Calculated properties

TaW2MoSi8 [Pmmm, No. 47] / PET-OMat-S (machine-learned potential) / Hill shear modulus: 153.0 GPa / aggregate Young's modulus Y (VRH): 366.2 GPa / VRH Poisson's ratio: 0.197 / polycrystalline longitudinal sound velocity: 6.845 km s⁻¹ / transverse wave speed c_T in a polycrystalline solid: 4.206 km s⁻¹ / θ_D from elastic constants: 574.6 K
Rb2Pt [Fm-3m] / MACE-MPA-0+D3(BJ) (machine-learned potential) / Hill shear modulus: 4.60 GPa / aggregate Young's modulus Y (VRH): 12.06 GPa / c11: 20.87 GPa / c12: 5.51 GPa / c44: 3.22 GPa / VRH Poisson's ratio: 0.311
AgSn2As3 [Cc, No. 9] / PET-OMat-S (machine-learned potential) / Hill shear modulus: 16.39 GPa / aggregate Young's modulus Y (VRH): 44.09 GPa / VRH Poisson's ratio: 0.345 / polycrystalline longitudinal sound velocity: 3.568 km s⁻¹ / transverse wave speed c_T in a polycrystalline solid: 1.735 km s⁻¹ / θ_D from elastic constants: 189.0 K
MgCN2 [P63/mmc] / GGA-PBEsol / Hill shear modulus: 25.24 GPa / aggregate Young's modulus Y (VRH): 70.05 GPa / c11: 149.5 GPa / c12: 46.37 GPa / c13: 60.89 GPa
K4Se3S [P3m1] / MACE-MPA-0 (machine-learned potential) / Hill shear modulus: 8.44 GPa / aggregate Young's modulus Y (VRH): 21.07 GPa / c11: 30.36 GPa / c12: 14.29 GPa / c13: 5.81 GPa / c33: 19.15 GPa
In3BP4 [P-4m2, No. 115] / GGA-PBEsol / Hill shear modulus: 36.80 GPa / aggregate Young's modulus Y (VRH): 95.70 GPa / c11: 129.8 GPa / c12: 39.28 GPa / c13: 62.55 GPa
Cd2Al2O5 [R3m] / MACE-MPA-0 (machine-learned potential) / Hill shear modulus: 31.43 GPa / aggregate Young's modulus Y (VRH): 87.55 GPa / c11: 164.8 GPa / c12: 121.3 GPa / c13: 92.80 GPa / c33: 307.4 GPa
ZnC4H4SeS3 [P1, No. 1] / GGA-PBEsol / Hill shear modulus: 8.99 GPa / aggregate Young's modulus Y (VRH): 23.06 GPa / largest normal-mode wavenumber at the simulation cell's Brillouin-zone center: 2961 cm-1 / E_mix (ref. ZnC4H4S4 and ZnC4H4Se4, both C2): 1.601 meV atom⁻¹ / VRH Poisson's ratio: 0.282 / polycrystalline longitudinal sound velocity: 3.651 km s⁻¹
SrAgGa3 [I4mm] / MACE-MPA-0 (machine-learned potential) / Hill shear modulus: 21.08 GPa / aggregate Young's modulus Y (VRH): 54.74 GPa / c11: 64.93 GPa / c12: 24.45 GPa / c13: 39.57 GPa / c33: 80.66 GPa
alpha-aluminum fluoride [R-3c, No. 167] / r²SCAN / Hill shear modulus: 70.60 GPa / aggregate Young's modulus Y (VRH): 141.9 GPa / c11: 123.1 GPa / c12: -43.37 GPa / c13: 36.92 GPa / c33: 193.6 GPa
MgZnO2 [P-4m2] / GGA-PBEsol / Hill shear modulus: 42.36 GPa / aggregate Young's modulus Y (VRH): 114.9 GPa / c11: 214.4 GPa / c12: 71.44 GPa / c13: 119.4 GPa
ScBrI2 [C2/m, No. 12] / LDA / Hill shear modulus: 13.61 GPa / aggregate Young's modulus Y (VRH): 33.85 GPa / VRH Poisson's ratio: 0.244